Calculated properties

ordered InP<sub>0.6</sub>Sb<sub>0.4</sub> in No. 119 by r2SCAN -> average volume per atom 29 Å³/atom
CaSnAs2 in I-42d by r²SCAN+D3(BJ)-ATM -> conduction-band effective mass 0.18 mₑ
MgCdSe2 in P-4m2, -1.5% biaxial strain in the (100) plane by LDA -> average volume per atom 26 Å³/atom
LiPdP in F-43m by PBEsol -> Debye temperature from elastic wave velocities 330.7 K